Calculated properties

| crystal | space group | theory | remark | formation enthalpy [eV atom⁻¹] |
|---|---|---|---|---|
| Ir$_3$MoZr$_4$ | I4/mmm | PBEsol | - | -0.69 |
| Al$_7$Ni | I4/mmm | HSE06 | - | -0.13 |
| C4H24Cl2N8NiO8Se4 | P-1 | HSE06 | doubtful: it includes the strain energy of another functional's geometry | -0.22 |
| MoIrCo$_2$O$_8$ | C2/m | PBE+U | - | -1.44 |
| RuLaCa$_2$O$_6$ | P$\bar{1}$ | vdW-DF-cx | doubtful: it includes the strain energy of another functional's geometry | -2.66 |
| RbPbCl3 | R-3c | WC | - | -1.62 |
| BiAgSr | P$\bar{6}$m2 | r²SCAN | - | -0.66 |
| Zn$_3$Ti$_9$CN$_2$ | P$\bar{3}$m1 | PBEsol | - | -0.84 |
| Cu2BiSbS2Cl4 | Amm2 | HSE06 | doubtful: it includes the strain energy of another functional's geometry | -0.61 |
| Zr4Rh4Sb3As | P-43m | PBEsol | - | -1.01 |
| Ni$_4$Ta$_3$ | I4/mmm | r²SCAN | - | -0.27 |
| BeCd3TeS3 | Amm2 | PBEsol+D3(BJ) | doubtful: it includes the strain energy of another functional's geometry | -0.60 |